First-principles data

ωB97X-D3(BJ) run on gaseous In(CH3O)2(CH3) finished: dipole moment = 0.69 D
ωB97M-V without VV10//ωB97X-D3(BJ) run on gaseous SbCl2(NHtBu), name: (tert-butylamido)dichloroantimony finished: dipole moment = 3.49 D
ωB97X-D3(BJ) run on gaseous V(CH3O)(OH)Cl3 finished: dipole moment = 3.62 D
rev-vdW-DF2 run on gaseous Al(acac)3, from the crystal with space group P21/c, Z = 12 per primitive cell finished: dipole moment = 0.01 D, mean Al-O bond length = 1.895 Å
rev-vdW-DF2 run on gaseous Cu3(C11H24N3)2(NMe2) (C11H24N3 has SMILES CN(C)C(=NC(C)(C)C)[N-]C(C)(C)C), from the crystal with space group P21/c, 4 formula units per primitive cell finished: dipole moment = 1.99 D, mean Cu-N bond length = 1.888 Å, mean bridged Cu-Cu distance = 2.667 Å
rev-vdW-DF2 run on gaseous InC12H25N2, the monomer of In2(C8H15N2)2(Et)4 (C8H15N2 has SMILES CCC(C)N=C1CCC[N-]1), derived from a hypothetical crystal (space group P21/c, 2 formula units per primitive cell) with the packing of the Al analogue finished: dipole moment = 1.29 D
ωB97X-D3(BJ) run on gaseous Ir(CH3CH(CH3)O)(CO)3 finished: dipole moment = 0.52 D
ωB97X-D3(BJ) run on gaseous Y(SiCl3)Cl2 (remark: a species has a lower isomer) finished: dipole moment = 1.10 D
rev-vdW-DF2 run on gaseous Ti(C15H39N4Si3)(NHtBu) (C15H39N4Si3 has SMILES C[Si](C)(C)[N-]CCN(CC[N-][Si](C)(C)C)CC[N-][Si](C)(C)C), from the crystal with space group Cc, 2 formula units per primitive cell, hypothetical packing copied from the Zr analogue, an ordered model of a disordered crystal finished: dipole moment = 1.77 D, lowest harmonic wavenumber = 27 cm-1, mean Ti-N bond length = 2.075 Å
ωB97X-D3(BJ) run on gaseous TiCl2I2 finished: dipole moment = 0.63 D
PBE0-D3(BJ) run on gaseous Zn(C2H5)2 finished: dipole moment = 0.15 D, HOMO energy = -6.54 eV, calculated HOMO-LUMO gap = 6.21 eV, zero-point energy = 337.9 kJ/mol, standard entropy at 298 K = 376 J/(mol K)
ωB97X-D3(BJ) run on gaseous Hf(NHSiH2NHSiH2(cyclo[C(CH3)CHCHCHCH]))(CH3O)(MeCp)(CH3) finished: dipole moment = 2.18 D
ωB97X-D3(BJ) run on gaseous Y(HCOO)Cl2 finished: dipole moment = 3.21 D
ωB97X-D3(BJ) run on gaseous PtO(acac)2, acac: acetylacetonate finished: dipole moment = 6.17 D
rev-vdW-DF2 run on gaseous Cd(C12H28NP2Te2)2 (C12H28NP2Te2 has SMILES CC(C)P(=[Te])(N=P([Te-])(C(C)C)C(C)C)C(C)C), from the crystal with space group P-1, Z = 4 per primitive cell finished: dipole moment = 0.04 D, mean Cd-Te bond length = 2.847 Å
ωB97X-D3(BJ) run on gaseous TaH2(CH3)Cl2 finished: dipole moment = 1.86 D
ωB97X-D3(BJ) run on gaseous Sn(N(CH3)2)(CH3)3 finished: dipole moment = 0.98 D
rev-vdW-DF2 run on gaseous Dy(C10H10F7O2)3(bipy) (C10H10F7O2 has SMILES CC(C)(C)C(=O)C=C([O-])C(F)(F)C(F)(F)C(F)(F)F), from the crystal with space group P21/c, Z = 4 per primitive cell finished: dipole moment = 9.08 D, mean Dy-O bond length = 2.314 Å, mean Dy-N bond length = 2.537 Å
ωB97X-D3(BJ) run on gaseous RhH(EtCp)(OH) finished: dipole moment = 3.63 D
rev-vdW-DF2 run on gaseous Fe(C7H5Cl2)(C5H5) (C7H5Cl2 has SMILES ClC(Cl)=C[c-]1cccc1), from the crystal with space group P21/c, Z = 4 per primitive cell finished: dipole moment = 2.31 D, lowest harmonic wavenumber = 20 cm-1, mean Fe-C bond length = 2.035 Å
ωB97X-D3(BJ) run on gaseous IrH(Me-amd)(CH3)(CO)2, Me-amd: N,N'-dimethylacetamidinate finished: dipole moment = 3.46 D
ωB97X-D3(BJ) run on gaseous Mo(OOSi(OSiH3)3)(OH)F4 finished: dipole moment = 2.33 D
ωB97M-V without VV10//ωB97X-D3(BJ) run on gaseous S(NEtMe)2, name: bis(ethylmethylamido)sulfur finished: dipole moment = 2.16 D
ωB97X-D3(BJ) run on gaseous Sc(OH)2Br finished: dipole moment = 3.92 D
rev-vdW-DF2 run on gaseous C3H9BF3P (SMILES C[P+](C)(C)[B-](F)(F)F), from the crystal with space group P21/m, Z = 2 per primitive cell finished: dipole moment = 7.15 D, lowest harmonic wavenumber = 33 cm-1, mean B-F bond length = 1.395 Å, mean B-P bond length = 2.054 Å
ωB97X-D3(BJ) run on gaseous BBr(OH)2 finished: dipole moment = 0.91 D